{"compound": "Li2BaI4", "space_group": "C2/m", "method": "G0W0+BSE", "binding energy of the lowest direct exciton [eV]": 1.127, "energy of the lowest bright exciton [eV]": 5.277, "refractive index at 589 nm with excitons": 1.829}
{"compound": "Fr2KYBr6", "space_group": "Fm-3m", "method": "HSE06+BSE", "binding energy of the lowest direct exciton [eV]": 1.309, "energy of the lowest bright exciton [eV]": 4.433, "refractive index at 589 nm with excitons": 1.901}
{"compound": "Lu2CN2O2", "space_group": "P63/mmc", "method": "HSE06+BSE", "remark": "doubtful", "binding energy of the lowest direct exciton [eV]": 0.704, "refractive index at 589 nm with excitons": 1.999}
{"compound": "BaCdF4", "space_group": "Cmcm", "system": "lattice parameters set to BaMgF4 values", "method": "HSE06+BSE", "binding energy of the lowest direct exciton [eV]": 0.835, "refractive index at 589 nm with excitons": 1.673}
{"compound": "gallium niobate (GaNbO4)", "space_group": "C2/m", "system": "+4.5% isotropic strain within the (010) plane", "method": "HSE06+BSE", "binding energy of the lowest direct exciton [eV]": 0.977, "energy of the lowest bright exciton [eV]": 4.755, "refractive index at 589 nm with excitons": 2.150}
{"compound": "K2HSCl", "space_group": "P21/m", "system": "lattice parameters set to K2HSBr values", "method": "HSE06+BSE", "binding energy of the lowest direct exciton [eV]": 1.183, "energy of the lowest bright exciton [eV]": 3.303, "refractive index at 589 nm with excitons": 1.801}
{"compound": "MgPbTi2O6", "space_group": "Pmm2", "method": "HSE06+BSE", "binding energy of the lowest direct exciton [eV]": 0.654, "energy of the lowest bright exciton [eV]": 3.894, "refractive index at 589 nm with excitons": 2.291}
{"compound": "Rb2YScS4", "space_group": "P-3m1", "method": "HSE06+BSE", "binding energy of the lowest direct exciton [eV]": 0.712, "energy of the lowest bright exciton [eV]": 2.866, "refractive index at 589 nm with excitons": 2.507}
{"compound": "silica (SiO2)", "space_group": "P21", "system": "at 8 GPa", "method": "HSE06+BSE", "binding energy of the lowest direct exciton [eV]": 1.028, "refractive index at 589 nm with excitons": 1.638, "measured": "SiO2 (amorphous, fused silica glass) at ambient pressure: refractive index = 1.458 (at 589 nm); SiO2 (α-quartz, P3121) at ambient pressure: exciton binding energy = 0.6 eV (single crystal, approximate, absorption edge minus first exciton peak)"}
{"compound": "LuAlTa2O8", "space_group": "Imm2", "system": "lattice parameters set to ScAlTa2O8 values", "method": "HSE06+BSE", "remark": "doubtful", "binding energy of the lowest direct exciton [eV]": 0.456, "refractive index at 589 nm with excitons": 2.245}
{"compound": "PbTiF6", "space_group": "Fm-3m", "system": "+3% uniaxial strain along [001]", "method": "HSE06+BSE", "binding energy of the lowest direct exciton [eV]": 2.421, "refractive index at 589 nm with excitons": 1.693}
{"compound": "BBr3", "space_group": "P63/m", "system": "at 1 GPa", "method": "HSE06+BSE", "binding energy of the lowest direct exciton [eV]": 2.391, "energy of the lowest bright exciton [eV]": 4.214, "refractive index at 589 nm with excitons": 1.951}
{"compound": "BaCa2O3", "space_group": "Immm", "system": "lattice parameters set to BaSr2O3 values", "method": "HSE06+BSE", "binding energy of the lowest direct exciton [eV]": 0.592, "refractive index at 589 nm with excitons": 1.988}
{"compound": "AlAsO4", "space_group": "Cmcm", "method": "G0W0+BSE", "binding energy of the lowest direct exciton [eV]": 0.763, "refractive index at 589 nm with excitons": 1.731, "measured": "AlAsO4 (trigonal, P3121): refractive index = 1.596 (at 589.6 nm)"}
{"compound": "BiN2F5", "space_group": "Immm", "system": "[010], [100] shear strain component = +3.6%", "method": "G0W0+BSE", "binding energy of the lowest direct exciton [eV]": 3.544, "energy of the lowest bright exciton [eV]": 4.178, "refractive index at 589 nm with excitons": 1.458}
{"compound": "SnZrF6", "space_group": "R-3", "method": "G0W0+BSE", "binding energy of the lowest direct exciton [eV]": 1.302, "energy of the lowest bright exciton [eV]": 6.099, "refractive index at 589 nm with excitons": 1.547}